Computed values

compound	space group	system	functional	remark	atomic volume [Å³ per atom]
trigonal InAl2P3	P3m1	biaxial ε_∥ = -0.5%, (0001) plane	PET-MAD-S 1.6 (machine-learned potential)	-	22.0
cubic NiRh3Al8	Pm-3m	-	PET-OMat-S (machine-learned potential)	-	16.5
trigonal HfWC	P31m	-	HSE	-	13.9
tetragonal Ru2IrNi2Al5	P4mm	under uniaxial strain of +1.5% in the [100] direction	PET-OMat-S (machine-learned potential)	-	13.1
monoclinic gallium dibromide	C2/m	-	LDA	doubtful: it relaxed to a cell whose proportions differ from the given one's by over 8%	29.5
orthorhombic Cd2SeTe	Pmc21	-	Stillinger-Weber (force field)	-	30.7
tetragonal barium thioaluminate	I422	-	PET-OMat-S (machine-learned potential)	-	26.4
Sn2PtS3Se3	Cm	+1% biaxial strain in the (001) plane	LDA	doubtful: it relaxed to a cell whose proportions differ from the given one's by over 8%	21.3
Cs2GeClBr5	I4mm	-	HSE	-	36.2
cubic K2TaRuO6	Fm-3m	-	MACE-MPA-0 (machine-learned potential)	-	12.7
Ba2CN2BrI	Cm	at 3 GPa	r²SCAN	-	26.3
rhombohedral Li2AuInCl6	R3	-	optB88-vdW	-	22.0
tetragonal W4Rh	I4/mmm	-	r²SCAN	-	15.6
RhPt2Cu	Pmmm	-	r²SCAN	-	14.1
monoclinic Hg2Zn2Se3Te	Cm	biaxial ε_∥ = +1.2%, (001) plane	Stillinger-Weber (force field)	-	27.1
Ba2MgS3	Immm	-	r²SCAN	-	27.9